{"formula": "Ca0.375Sr0.625SiO3", "sg": "P-1", "case": "random solid solution", "xc": "HSE06", "computed band gap with spin-orbit coupling [eV]": 6.29, "computed gap bowing [eV]": 0.22}
{"formula": "ZrHf (Hf content 25%)", "sg": "P6_3/mmc", "case": "random solid solution", "xc": "r2SCAN", "formation energy [eV/atom]": 0.01}
{"formula": "PbTiO3", "sg": "C2/m", "xc": "r2SCAN+rVV10", "exfoliation energy [meV/Å²]": 39.9, "exfoliation energy [meV/atom]": 106, "exfoliation energy without relaxing the layer [meV/Å²]": 50.7}
{"formula": "trigonal Rb2TbYO4", "sg": "P-3m1", "case": "Rb-on-Tb antisite defect", "xc": "r2SCAN with HSE06 band edges", "remark": "further charges may be stable", "zero phonon line (electron capture at charge -1) [eV]": 3.38, "relaxation energy (electron capture at charge -1) [eV]": 0.91, "mean phonon energy (electron capture at charge -1) [meV]": 36, "lower bound on the Huang Rhys factor (electron capture at charge -1)": 24.9, "classical barrier to nonradiative capture (electron capture at charge -1) [eV]": 1.69, "emission peak if radiative (electron capture at charge -1) [eV]": 2.47}
{"formula": "L10 MnIr (101)", "case": "outermost layer MnIr, subsurface MnIr", "xc": "r2SCAN", "outer atoms move out from slab middle (Ir) [Å]": -0.07, "outer atoms move out from slab middle (Mn) [Å]": 0.05}
{"formula": "orthorhombic Ba2MgAs2", "sg": "Cmc2_1", "case": "Ba interstitial", "xc": "r2SCAN+rVV10 with HSE06 band edges", "remark": "further charges may be stable", "zero phonon line (hole capture at charge +1) [eV]": 1.25, "relaxation energy (hole capture at charge +1) [eV]": 0.24, "mean phonon energy (hole capture at charge +1) [meV]": 16, "lower bound on the Huang Rhys factor (hole capture at charge +1)": 14.9, "classical barrier to nonradiative capture (hole capture at charge +1) [eV]": 1.09, "emission peak if radiative (hole capture at charge +1) [eV]": 1.01}
{"formula": "Sc2(CN2)3", "sg": "R-3c", "case": "Zn on Sc's site", "xc": "HSE06", "remark": "further charges may be stable", "transition level above valence band (0/-1) [eV]": 0.69, "transition level below conduction band (0/-1) [eV]": 3.98}
{"formula": "hexagonal Ca5P3F (0001)", "sg": "P6_3/mcm", "case": "outermost layer a half layer of Ca2F, subsurface Ca3P3, from the bulk band edges", "xc": "HSE06", "electron affinity [eV]": 0.87}